Fe$_{2}$Si$_{3}$ in P$\bar{3}$m1 / TM / density of states within about 0.4 eV of the Fermi level: 0.627 states/eV per atom
Ge$_{6}$NiY$_{2}$ in Pm, point defect La$_{Y}$ (10-fold site), substitution level 1/8 / r2SCAN+SOC / density of states within about 0.4 eV of the Fermi level: 0.263 states/eV per atom
Ga$_{3}$PdSc$_{4}$ in Pmm2, point defect V$_{Sc}$ (q = 0) (next to 3 Ga and 4 Pd), 32 atoms/cell / HSE / density of states within about 0.4 eV of the Fermi level: 0.540 states/eV per atom
Ag$_{4}$Zn$_{5}$ in I4/mmm, point defect Au$_{Zn}$ (next to 4 Ag and 8 Zn), substitution level 1/15 / HSE (remark: doubtful) / density of states within about 0.4 eV of the Fermi level: 0.224 states/eV per atom
Lu$_{5}$OSn$_{3}$ in Fmmm, point defect N$_{O}$, substitution level 1/4 / GGA-PBEsol / density of states within about 0.4 eV of the Fermi level: 0.570 states/eV per atom
VRh in P4/mmm / r2SCAN+rVV10 / density of states within about 0.4 eV of the Fermi level: 1.029 states/eV per atom
Nb$_{2}$Pt$_{5}$Ta$_{2}$ in Immm / r²SCAN / density of states within about 0.4 eV of the Fermi level: 0.871 states/eV per atom / energy of mixing from Ta4Pt5 and Nb4Pt5 in the I4/mmm structure: -1.547 meV/atom
Ti5Nb3C2N6 in Pm / HSE / density of states within about 0.4 eV of the Fermi level: 0.307 states/eV per atom
Cu$_{2}$In$_{3}$Y$_{3}$ in P31m / r2SCAN+SOC / density of states within about 0.4 eV of the Fermi level: 0.596 states/eV per atom
AuGa$_{3}$Ge$_{2}$La$_{3}$ in P31m, point defect Hg$_{Au}$, substitution level 1/6 / GGA-PBEsol / density of states within about 0.4 eV of the Fermi level: 0.475 states/eV per atom
Fe4PtPd in F-43m, Au substituting for Fe, 1 in 16 / HSE12 / density of states within about 0.4 eV of the Fermi level: 0.279 states/eV per atom / spin polarisation near the Fermi level: -28.15 % / net spin moment of the cell: 46.81 μB / largest spin moment on one atom: 3.223 μB
Pt4AgZn5 in P4/mmm / r2SCAN+SOC / density of states within about 0.4 eV of the Fermi level: 0.234 states/eV per atom
FePt$_{2}$Ti in P4/mmm / GGA-PBEsol (remark: doubtful) / density of states within about 0.4 eV of the Fermi level: 0.555 states/eV per atom / spin polarisation near the Fermi level: -73.64 % / largest spin moment on one atom: 2.283 μB
Ni$_{6}$PdPt in P4/mmm / r²SCAN / density of states within about 0.4 eV of the Fermi level: 1.148 states/eV per atom / spin polarisation near the Fermi level: -74.05 % / largest spin moment on one atom: 0.904 μB
Ni$_{3}$VZr$_{2}$ in R$\bar{3}$m / MS1 / density of states within about 0.4 eV of the Fermi level: 1.157 states/eV per atom
ordered TaMoSe$_{3.5}$Te$_{0.5}$ in Pm / rVV10 / density of states within about 0.4 eV of the Fermi level: 0.614 states/eV per atom
Ba$_{3}$Fe$_{2}$O$_{9}$Ru in P$\bar{3}$m1 / r²SCAN / density of states within about 0.4 eV of the Fermi level: 0.197 states/eV per atom / spin polarisation near the Fermi level: 39.28 % / largest spin moment on one atom: 3.686 μB
In$_{3}$La$_{9}$N$_{2}$ in P$\bar{3}$m1 / r2SCAN+rVV10+SOC / density of states within about 0.4 eV of the Fermi level: 0.810 states/eV per atom
Co$_{4}$NbRh in F$\bar{4}$3m, point defect V$_{Co}$ (q = 0), 24 atoms/cell / GGA-PBEsol / density of states within about 0.4 eV of the Fermi level: 1.277 states/eV per atom / spin polarisation near the Fermi level: -50.42 % / net spin moment of the cell: 21.54 μB / largest spin moment on one atom: 1.470 μB
Ba$_{3}$Ge$_{16}$Ir$_{4}$ in Fmmm / rev-vdW-DF2 / density of states within about 0.4 eV of the Fermi level: 0.432 states/eV per atom
Au$_{3}$GaSr$_{2}$ in Pmm2 / mBEEF / density of states within about 0.4 eV of the Fermi level: 0.500 states/eV per atom
AgAl$_{4}$Ti$_{3}$ in P2/m, point defect V$_{Ag}$ (q = 0), 32 atoms/cell / DFT-LDA / density of states within about 0.4 eV of the Fermi level: 0.769 states/eV per atom
YNbSn in P4/nmm, neutral Y interstitial, 24-atom cell / r2SCAN+D3(BJ)-ATM / density of states within about 0.4 eV of the Fermi level: 0.633 states/eV per atom
Au$_{3}$Ni in I4/mmm, point defect Pd$_{Au}$ (site 3 of 3), 8.33% Pd doping / GGA-PBEsol (remark: doubtful) / density of states within about 0.4 eV of the Fermi level: 1.013 states/eV per atom / net spin moment of the cell: 0.239 μB